O interstitial defect in amorphous InGaZnO4, cooling rate = 3 K/ps, at a site where it rests at charge 0 as a peroxide ion, with O bonded to Zn at 2.08 Å, Ga at 2.20 Å, Zn at 2.21 Å, and O bonded to Ga at 1.93 Å, In at 2.20 Å; HISS (remark: a learned potential made the glass; not checked against measurements, and a related check on crystals missed; one site in one model; includes a lasting rearrangement of the glass); transition level below conduction band (0/-2) 1.44 eV; transition level above valence band (0/-2) 1.95 eV